Yttrium-site lanthanum (next to 3 P and 3 Te) in Y8P3Te4Se (R-3m) (1 of 16 replaced) was studied in vdW-DF3-opt2 (remark: doubtful: it includes the strain energy of another functional's geometry), where its substitution energy E_sub equals 0.0 eV.

Within PET-OMat-S (machine-learned potential), Sr2PdAl (R3m) is found to have a bulk modulus of 37 GPa.

Mg2LaAu4Zn (R-3m) was studied in PET-OMAD-S (machine-learned potential), where its single-crystal elastic constant C44 equals 15.89 GPa, its Voigt-Reuss-Hill Poisson ratio ν_VRH equals 0.390, its longitudinal sound velocity vl (polycrystalline) equals 3.111 km s⁻¹, its polycrystalline transverse sound velocity equals 1.321 km s⁻¹ and its Debye temperature derived from elastic moduli equals 164.7 K.

Within r²SCAN+SOC, the TiPt2Al(110) surface (P4/mmm) (film 8.0 angstroms in thickness) is found to have an electron work function of 4.6 eV.

Within DFT-r2SCAN, the FeCo8(100) surface (I4/mmm) (film 14.8 angstroms in thickness) is found to have a DOS within ~0.2 eV of EF of 0.817 states/eV per atom, a spin polarization near the Fermi level of -68.28 % and a largest atomic spin magnetic moment of 2.806 μB.

Within HSEsol, KRb2MoSe4 (I-42m) is found to have a largest atomic spin magnetic moment of 0.811 μB.

Within r²SCAN+SOC, BaLa3 (R-3m) is found to have a DOS within ~0.2 eV of EF of 1.597 states/eV per atom and a mean Fermi speed of 2.575 10⁵ m/s.

A neutral Sb vacancy in Na2AgSbCl6 (R3) (40-atom cell, from the pure elements) was studied in DFT-r2SCAN (remark: doubtful), where its formation energy equals 3.6 eV.

HfTa2Al2 (P4/mbm) was studied in MACE-MPA-0 (machine-learned potential), where its bulk modulus equals 180 GPa.

Within WC, AuPO4 (I-4) is found to have a theoretical band gap of 1.7 eV.

A neutral chromium vacancy defect in Zr2Ti2CrN5 (I4/mmm) (50-atom supercell, elemental reference states) was studied in r²SCAN+rVV10, where its formation energy equals -0.1 eV.

CrTiCN (P4mm) was studied in SevenNet-l3i5 (machine-learned potential), where its min. optical phonon freq. at Γ (imag. as negative) equals 105.8 cm⁻¹.